First-principles data

Compound	Space group	Case	Theory	Remark	Result
RaGa2Br6	R3	2D slab, N = 2 layers	r²SCAN+D3(BJ)+SOC	doubtful	E_vac − E_VBM 6.99 eV
YSc2AlC	P4/mmm	neutral yttrium monovacancy (VY), 30 atoms per supercell	BEEF-vdW	-	D(E) averaged from about 0.4 eV below to about 0.4 eV above EF 0.593 states/eV per atom
Cu2ZnGeTe4	I-42m	iridium atom occupying a zinc lattice site (IrZn), 1/5 substitution	SevenNet-l3i5 (machine-learned potential)	-	substitution energy 1.99 eV
Co2AgCu	I4/mmm	(1 0 0) facet, film thickness 8.9 Å	r²SCAN	-	magnetization M 0.95 μ_B/atom